HSE06@PBE predicts that SnGeO4 in C2/m has a calculated VBM–CBM gap of 4.02 eV.
PET-OMAD-S+D3(BJ) (machine-learned potential) gives rhombohedral Ba2BiTaO6 an atomic volume of 15.3 Å³/atom.
DFT (PBE) predicts that monoclinic Zr3GeO8 in P2/m, #10 has an average Zr-site bond length (6 nearest neighbors) of 2.107 Å.
LAK predicts that fluorite-type PtIn2 has a density of electronic states g(E) within roughly 0.2 eV on either side of the Fermi level of 0.379 states/eV per atom and an average v_F of 11.47 10⁵ m/s.
SevenNet-l3i5 (machine-learned potential) predicts that monoclinic Fe3Co2Pd5 in C2/m, #12 ((100)-plane biaxial strain: -0.8%) has a strain energy E_s of 1.603 meV atom⁻¹ and an average in-plane stress (tensile positive) of -2.368 GPa.
DFT (PBEsol) predicts that beta-tin nitride in P6_3/m, #176 has an atomic volume of 16.6 Å³/atom.
PET-OMat-S (machine-learned potential) gives MoGe2C3 in P63mc an elastic stiffness constant C44 of 63.06 GPa.
HSE06@PBE gives H2HfTeO6 in R-3 a calculated VBM–CBM gap of 4.28 eV.
SevenNet-0 (machine-learned potential) gives tetragonal Fe2Co3Ag3 in P4mm, #99 (remark: without LO-TO splitting) a maximum zone-center phonon frequency (no LO-TO splitting) of 236 cm-1.
PBE+D3(BJ) predicts that monoclinic SnPtS4 in P2/m, #10 has a formation energy per atom of -0.51 eV/atom.
DFT (PBE) gives rhombohedral TiBiAl2O6 in R3, #146 a theoretical density of 6.351 g/cc, an average nearest-neighbor distance ⟨d_NN⟩ of 1.962 Å, a lattice constant a of 5.231 Å, a c-axis length of 13.46 Å and a mean first-shell distance at the Al site of 1.937 Å.
SCAN gives rhombohedral Mo4AlSe8 in R3m, #160 a total magnetic moment per atom of 0.08 Bohr magnetons per atom.